{"compound": "rhombohedral Ta2Nb2C3Si", "space_group": "R3m, No. 160", "method": "MACE-MPA-0 (machine-learned potential)", "lowest optical phonon at the zone centre (negative if imaginary) [cm⁻¹]": 72.44}
{"compound": "hexagonal ordered Hf0.5Zr0.5N", "space_group": "P-6m2, No. 187", "system": "uniaxial strain ∥ [0001]: +2.4%", "method": "PET-MAD-S 1.6 (machine-learned potential)", "lowest optical phonon at the zone centre (negative if imaginary) [cm⁻¹]": 147.7}
{"compound": "trigonal Cu2GaAl2", "space_group": "P3m1, No. 156", "method": "PET-OMat-S (machine-learned potential)", "lowest optical phonon at the zone centre (negative if imaginary) [cm⁻¹]": 98.48}
{"compound": "rock-salt HfC", "system": "under biaxial strain of -2.4% in the (001) plane", "method": "PET-OMat-S (machine-learned potential)", "lowest optical phonon at the zone centre (negative if imaginary) [cm⁻¹]": 341.4}
{"compound": "trigonal MgCd2Te3", "space_group": "P3m1, No. 156", "system": "under biaxial strain of -1% in the (0001) plane", "method": "DFT-PBEsol", "lowest optical phonon at the zone centre (negative if imaginary) [cm⁻¹]": 26.84}
{"compound": "monoclinic Sc3SbSe3Te3", "space_group": "Cm, No. 8", "method": "SevenNet-l3i5 (machine-learned potential)", "lowest optical phonon at the zone centre (negative if imaginary) [cm⁻¹]": 40.37}
{"compound": "hcp Al", "space_group": "P6_3/mmc, No. 194", "method": "PET-OMat-S (machine-learned potential)", "lowest optical phonon at the zone centre (negative if imaginary) [cm⁻¹]": 123.2}
{"compound": "tetragonal NiIrGe", "space_group": "P4/nmm, No. 129", "method": "SevenNet-l3i5 (machine-learned potential)", "lowest optical phonon at the zone centre (negative if imaginary) [cm⁻¹]": 51.14}
{"compound": "tetragonal ordered Hf0.5Zr0.5S2", "space_group": "I-4m2, No. 119", "method": "PET-OMat-S (machine-learned potential)", "lowest optical phonon at the zone centre (negative if imaginary) [cm⁻¹]": 45.18}
{"compound": "BaMnAsBi", "space_group": "I-4m2", "system": "on the lattice of BaMnSbBi", "method": "PET-OMat-S (machine-learned potential)", "lowest optical phonon at the zone centre (negative if imaginary) [cm⁻¹]": -59.45}
{"compound": "hexagonal La5Pb3Br", "space_group": "P6_3/mcm, No. 193", "system": "lattice fixed to that of La5Pb3Cl", "method": "DFT-PBEsol", "lowest optical phonon at the zone centre (negative if imaginary) [cm⁻¹]": 35.68}
{"compound": "InSbSeTe2", "system": "sheet", "method": "DFT (LDA)", "lowest optical phonon at the zone centre (negative if imaginary) [cm⁻¹]": 29.98}
{"compound": "orthorhombic YSc2In2N5", "space_group": "Immm, No. 71", "method": "SevenNet-0 (machine-learned potential)", "lowest optical phonon at the zone centre (negative if imaginary) [cm⁻¹]": 95.66}
{"compound": "rhombohedral ordered Ge0.25Si0.75", "space_group": "R3m, No. 160", "method": "DFT-PBEsol", "lowest optical phonon at the zone centre (negative if imaginary) [cm⁻¹]": 91.30}
{"compound": "orthorhombic BaPbHf2O6", "space_group": "Pmm2, No. 25", "method": "MACE-MPA-0+D3(BJ) (machine-learned potential)", "lowest optical phonon at the zone centre (negative if imaginary) [cm⁻¹]": 28.36}
{"compound": "cubic C", "space_group": "Fd-3m, No. 227", "system": "under biaxial strain of +2% in the (001) plane", "method": "GFN1-xTB (tight binding)", "lowest optical phonon at the zone centre (negative if imaginary) [cm⁻¹]": 1277}
{"compound": "tetragonal Co6Al2C", "space_group": "P4/mmm, No. 123", "method": "MACE-MPA-0 (machine-learned potential)", "lowest optical phonon at the zone centre (negative if imaginary) [cm⁻¹]": 122.0}
{"compound": "rock-salt ZrN", "space_group": "Fm-3m", "system": "+4.5% biaxial strain in the (110) plane", "method": "SevenNet-l3i5 (machine-learned potential)", "lowest optical phonon at the zone centre (negative if imaginary) [cm⁻¹]": 326.1}
{"compound": "TaAl", "space_group": "P4/mmm", "method": "DFT-PBEsol", "lowest optical phonon at the zone centre (negative if imaginary) [cm⁻¹]": 218.1}
{"compound": "monoclinic SbGaAl2N4", "space_group": "Pm, No. 6", "method": "MACE-MPA-0 (machine-learned potential)", "lowest optical phonon at the zone centre (negative if imaginary) [cm⁻¹]": 78.81}
{"compound": "monoclinic MgTiO3", "space_group": "C2/m, No. 12", "system": "under biaxial strain of +3% in the (001) plane", "method": "MACE-MPA-0+D3(BJ) (machine-learned potential)", "lowest optical phonon at the zone centre (negative if imaginary) [cm⁻¹]": 66.41}
{"compound": "β-MgCl2", "space_group": "P-3m1, No. 164", "system": "+1.5% biaxial strain in (0001), no Poisson relaxation", "method": "DFT (LDA)", "lowest optical phonon at the zone centre (negative if imaginary) [cm⁻¹]": 161.9}
{"compound": "trigonal Mg3HgSTe3", "space_group": "P3m1, No. 156", "method": "PET-OMat-S (machine-learned potential)", "lowest optical phonon at the zone centre (negative if imaginary) [cm⁻¹]": 21.93}
{"compound": "L10 CoPt", "space_group": "P4/mmm", "method": "DFT-PBE", "lowest optical phonon at the zone centre (negative if imaginary) [cm⁻¹]": 150.4}
{"compound": "cubic Li5PO", "space_group": "F-43m, No. 216", "method": "DFT-PBEsol", "lowest optical phonon at the zone centre (negative if imaginary) [cm⁻¹]": -195.3}
{"compound": "trigonal ordered CdS0.5Te0.5", "space_group": "P3m1, No. 156", "system": "+1.5% biaxial strain in (0001), no Poisson relaxation", "method": "DFT-PBEsol", "lowest optical phonon at the zone centre (negative if imaginary) [cm⁻¹]": 32.25}
{"compound": "tetragonal Pb2MgMoO6", "space_group": "I4/m, No. 87", "method": "PET-OMat-S (machine-learned potential)", "lowest optical phonon at the zone centre (negative if imaginary) [cm⁻¹]": -50.36}
{"compound": "MoSi2-type Hf2Cu", "space_group": "I4/mmm, No. 139", "method": "DFT-PBEsol", "remark": "doubtful: differences from other cells or methods may come from unequal k-meshes, smearings or other settings", "lowest optical phonon at the zone centre (negative if imaginary) [cm⁻¹]": 127.1}
{"compound": "monoclinic Hf2TiTaN4", "space_group": "P2/m, No. 10", "method": "MACE-MPA-0 (machine-learned potential)", "lowest optical phonon at the zone centre (negative if imaginary) [cm⁻¹]": 53.05}
{"compound": "trigonal InGa3Te2Se2", "space_group": "P3m1, No. 156", "system": "under biaxial strain of -2.4% in the (0001) plane", "method": "PBE+D3(BJ)", "lowest optical phonon at the zone centre (negative if imaginary) [cm⁻¹]": 18.24}
{"compound": "WC-type NbN", "space_group": "P-6m2", "system": "+2% biaxial strain in the (0001) plane, other dimensions held", "method": "PET-MAD-S 1.6 (machine-learned potential)", "lowest optical phonon at the zone centre (negative if imaginary) [cm⁻¹]": 482.1}
{"compound": "cubic Y3GaP4", "space_group": "Pm-3m, No. 221", "method": "DFT-PBEsol", "lowest optical phonon at the zone centre (negative if imaginary) [cm⁻¹]": -91.48}